Simulation summary

Al₂Se₃ in Cc | DFT (r2SCAN) | effective mass of electrons 0.26 m₀
RbPbAuS2 in Cmme | r²SCAN+rVV10 | effective mass of electrons 0.39 m₀
LiInCl₂ in Ima2 | r²SCAN+rVV10 | effective mass of electrons 1.10 m₀
Li₁₀B₁₄O₂₅Br₂ in F23 | DFT (r2SCAN) | effective mass of electrons 1.90 m₀
SrTi₂O₅ in C2 | DFT (r2SCAN) | effective mass of electrons 1.10 m₀
TiV₃O₉ in Cc | r²SCAN+U | effective mass of electrons 1.20 m₀
RbPbVO₄ in P2₁/m | DFT (r2SCAN) | effective mass of electrons 4.80 m₀
Rb₃PaSe₈ in I-42m | r²SCAN+rVV10 | effective mass of electrons 8.10 m₀
Rb₃RuO₅ in P3₁21 | DFT (r2SCAN) | effective mass of electrons 14.00 m₀
Fr₃TcO₃ in P2₁/m | r²SCAN+rVV10 | effective mass of electrons 0.66 m₀
RbTiSe3 in P-1 | r²SCAN+rVV10 | effective mass of electrons 1.60 m₀
RbAg₂IrCl₆ in R-3 | r²SCAN+rVV10 | effective mass of electrons 6.30 m₀
Rb₂Ho₂PaSe₆ in C2/m | r²SCAN+rVV10 | effective mass of electrons 2.10 m₀
RbTl2UBr6 in R3 | r²SCAN+U | effective mass of electrons 2.90 m₀
Cu2ZnSiSe2S2 in C2 | DFT (r2SCAN) | effective mass of electrons 0.20 m₀
Cs₄RbCuSb₂ in R-3m | r²SCAN+rVV10 | effective mass of electrons 0.24 m₀
BiCu₃O₂(SeO₃)₂Cl francisite | r²SCAN+rVV10 | effective mass of electrons 2.30 m₀
La₆CoBr₁₀ in P-1 | r²SCAN+rVV10 | effective mass of electrons 12.00 m₀
Rb₃BiPu₂O₉ in P3m1 | DFT (r2SCAN) | effective mass of electrons 6.00 m₀
YAg3P2S8 in C2/c | DFT (r2SCAN) | effective mass of electrons 0.95 m₀
KAc₂TaO₆ in C2/m | DFT (r2SCAN) | effective mass of electrons 1.90 m₀
Sn₂ClF₃ in P2₁/m | r²SCAN+rVV10 | effective mass of electrons 0.64 m₀
Tl₂InGaSe₄ in I-4 | r²SCAN+rVV10 | effective mass of electrons 0.58 m₀
RbY₂AgS₄ in Cmcm | r²SCAN+rVV10 | effective mass of electrons 0.83 m₀